r2SCAN run on Pd8Al2Sb (C2/m, no. 12) finished: ΔE_f = -0.59 eV/atom